We ran HSE06 on triclinic RuCoNi3Ag3 (P1, no. 1) and found that its density of states within about 0.4 eV of the Fermi level is 0.310 states/eV per atom, its spin polarisation near the Fermi level is -22.48 % and its largest spin moment on one atom is 2.183 μB.

When a neutral Ba vacancy in Ba2Pd6SiAs (R-3m) (30-atom cell) is calculated with PBEsol, the density of states within about 0.4 eV of the Fermi level is 0.365 states/eV per atom.

We ran r2SCAN+D3(BJ) on a (110)-oriented surface of tetragonal HfZr3NbN5 (I4mm, no. 107) (9.0 Å film) (remark: doubtful: the cells may differ in a second way, such as a distortion that only some of them made, so their differences needn't come from the stated change) and found that its density of states within about 0.2 eV of the Fermi level is 0.251 states/eV per atom.

We ran mBEEF on a Mn_Lu center in M-fergusonite LuNbO4 (1 in 4) and found that its net spin moment of the cell is 4 μB and its largest spin moment on one atom is 3.743 μB.

When a V_Si× center (site 3 of 8) in trigonal Sn3GeSi8 (P3m1, no. 156) (48-atom cell, from the pure elements) is calculated with r2SCAN (remark: doubtful), the formation energy is 1.40 eV.

When a (010)-oriented surface of orthorhombic HgZn2SSe2 (Imm2, no. 44) (8.1 Å film) is calculated with r2SCAN+D3(BJ)-ATM+SOC (remark: doubtful: it includes the strain energy of another functional's geometry), the surface energy is 0.45 J/m².

When a S_Cd× center (site 3 of 4) in monoclinic MgCd4ZnS6 (Pm, no. 6) (24-atom cell) is calculated with HSEsol, the theoretical widest gap near the Fermi level is 1.935 eV and the theoretical gap between filled and empty levels is 1.935 eV.

When a Cu_Ir× center in tetragonal IrCuO4 (I4_1md, no. 109) (24-atom cell) is calculated with r2SCAN, the density of states within about 0.4 eV of the Fermi level is 0.630 states/eV per atom.

When a thin (100)-oriented layer of CrP2 (about 7 Å thick, with W for the outermost Cr) is calculated with PBEsol+DMFT, the theoretical band gap is 0.00 eV.

When a (110)-oriented surface of cubic Cs2CrF6 (Fm-3m, no. 225) (6.3 Å film) is calculated with HSE06, the largest spin moment on one atom is 1.938 μB.

We ran LDA on a Sn_Bi center in orthorhombic Na2AuBi (Cmcm, no. 63) (1 in 8) (remark: doubtful) and found that its net spin moment of the cell is 0.404 μB and its largest spin moment on one atom is 0.114 μB.

We ran PBEsol on tetragonal HfMoSb (I4/mmm, no. 139) and found that its elastic constant C33 is 245.6 GPa, its elastic constant C44 is 19.78 GPa and its Poisson's ratio (Hill average) is 0.337.